Calculated properties

Task: estimate the hybrid DFT (HSE06) result for Mo_Ga in beta-gallium(III) oxide (space group C2/m) (charge +2, spin 1/2, on the Ga site with 6 O at a mean 2.00 Å, about Cs symmetry, nucleus: Mo with 6 O at 1.90 to 2.09 Å, part of the defect and with the most spin) (remark: not checked against measurements).
Answer: quadrupole coupling constant e²qQ/h of ⁹⁵Mo -4.17 MHz and EFG asymmetry parameter η 0.64

Q: What does r²SCAN on HSE06 geometries give for Mo_Si in 4H-silicon carbide (space group P6₃mc) (4H polytype, charge 0, spin 1, on the quasi-cubic site of Si, about C3v symmetry, nucleus: Mo with 4 C at 2.02 to 2.07 Å, part of the defect and with the most spin) (remark: not checked against measurements)?
A: The quadrupole coupling constant e²qQ/h of ⁹⁵Mo is -0.95 MHz.